First-principles data

SnReS4 (space group C2/m), at 2 GPa
functional: HISS
calculated energy band gap: 0.00 eV

CaRh2S6 (space group P-31m)
functional: r2SCAN
calculated energy band gap: 0.00 eV